Calculated properties

formula & space group & case & theory & result \\
\hline
Y$_5$AuSe$_4$(100) surface & I4/m, No. 87 & 4.5 Å thick & r2SCAN meta-GGA & work function Φ 2.82 eV \\
In$_3$Ga$_2$Al$_3$As$_8$ & Cm, No. 8 & $\mathrm{S_{As}}$ (site 4 of 8), 1-in-24 replacement & PET-OMat-S+D3(BJ) (machine-learned potential) & energy of substitution -0.28 eV \\